compound, space group, case, theory, remark, lowest zone-center optical phonon frequency (negative if imaginary) [cm-1]
Mn3Pt2, P4/mmm, -2% uniaxial strain along [100], PET-OMat-S (machine-learned potential), not the ground state, 41.62